Task: estimate the r2SCAN+rVV10 result for sodium thallium plutonium selenide (Na3TlPu2Se6) (#12).
Answer: effective mass of holes in the b direction 2.0 m_e, effective hole mass parallel to a 2.4 m_e and effective mass of holes along c* 34 m_e